compound; space group; case; method; remark; result
PtAl₂; Fm3̄m; fluorine in an interstitial position (Fᵢ), P_F₂ = 1 bar, solid solution only, compounds not considered; DFT (r2SCAN); "not checked against measurements; the lowest interstitial has a host atom off its site, which may take a high barrier to reach; in the undisturbed crystal it would dissolve less, bind to vacancies more strongly and perhaps move faster; beyond the dilute limit, so only a formal value"; "log10 of the fluorine solubility (atoms per host atom) at 100 °C 29.1; log10 of the fluorine solubility (atoms per host atom) at 400 °C 14.8; log10 of the fluorine solubility (atoms per host atom) at 800 °C 8.2"
rutile-phase GeO₂ (space group P42/mnm) with 1.04% of the O atoms replaced by Cl (7.5×10²⁰ cm⁻³); -; neutral dopants arranged periodically, fixed undoped r2SCAN cell, without spin-orbit interaction; TASK on r2SCAN geometries; not checked against measurements; Fermi level relative to the conduction band minimum of the undoped host at the same electron concentration with a jellium background 0.836 eV
hydroxylated monoclinic ZrO2(-111), with 4.5 bridging OH per nm²; -; "C atom (bonded to O and Ru; one of 3 alike) of intact adsorbed tricarbonyl(1,3-cyclohexadiene)ruthenium, coverage 0.75 per nm²"; r2SCAN ΔSCF on r2SCAN+rVV10 geometries; its lab check passed, but had no case like this; C 1s core ionization energy (relative to the vacuum level of the surface with no adsorbate, calibrated using one experimental peak) 292.49 eV
α-cristobalite SiO₂(101), θ(F) = 4.9 nm⁻²; -; ligand transfer F* + BI3 → I* + BFI2, which hands I to a top Si atom (originally bonded to 3 O and 1 F), 1.63 nm² surface cell; transition-state theory on RPBE//r2SCAN+rVV10; r2SCAN+rVV10 missed its lab check on barriers; "log10 of the rate per vacant site in s⁻¹ for barrier crossing from the gas phase, 1 Torr and 150 °C -24.0; log10 of the rate per vacant site in s⁻¹ for barrier crossing from the gas phase, 1 Torr and 250 °C -19.4; log10 of the rate per vacant site in s⁻¹ for barrier crossing from the gas phase, 1 Torr and 350 °C -16.3"
amorphous In-Ga-Zn oxide (In:Ga:Zn = 1:3:2); -; "O atom (bonded to 1 In and 2 Ga; 3.39 Å from the defect) at interstitial H (charge -1; as a hydroxyl; nearest metals Ga at 2.3 Å, Zn at 2.5 Å, Zn at 3.0 Å, In at 3.2 Å and Zn at 3.4 Å)"; DFT (r2SCAN); "such values missed their lab check; a learned potential made the glass; metals trap two of the electrons, and in HSE06 such forms are almost never as stable as charge +1"; "nuclear quadrupole coupling constant C_Q of ¹⁷O -3.80 MHz; EFG asymmetry parameter η 0.82"
baddeleyite-type HfO₂; -; carbon substituting for oxygen complexed with magnesium substituting for hafnium (C(O)–Mg(Hf)), charge 0, spin 1, on the O site with 3 Hf at a mean 2.08 Å, about C1 symmetry, nucleus: Mg with 6 O at 1.99 to 2.31 Å and 1 C at 2.36 Å, part of the defect, 2.36 Å from the atom with the most spin; PBEsol on HSE06 geometries; "the ground state is unsure; the isotropic part lacks core polarization"; "isotropic HFCC of magnesium-25 0.33 MHz; ²⁵Mg axial hyperfine parameter b (A∥ = a + 2b) -0.33 MHz"
hydroxylated α-Al₂O₃(0001) termination with 15.3 μ-OH/nm²; -; "Cl atom (bonded to Nb; accepting an H bond from O; one of 5 alike) of intact adsorbed NbCl5, adsorption density 0.73 nm⁻²"; r2SCAN+rVV10; a bond of the surface opens; "Cl-Nb bond distance 2.36 Å; r(H···A) as hydrogen-bond acceptor from O–H 2.16 Å; height above the topmost non-hydrogen atom of the adsorbate-free surface 2.8 Å"
sinoite (Si₂N₂O); -; chromium substituting for silicon (Cr(Si)), spin state with total moment 1 μB for defect charge +1 and 2 μB for defect charge 0; DFT (r2SCAN); such values missed their lab check; photoluminescence linewidth at 0 K for recombination of a conduction-band electron with the defect in charge state +1 0.59 eV